{"formula": "Ba₂MgAl₂As₄", "sg": "C2/m", "xc": "r²SCAN+rVV10", "formation energy [eV atom⁻¹]": -1.01}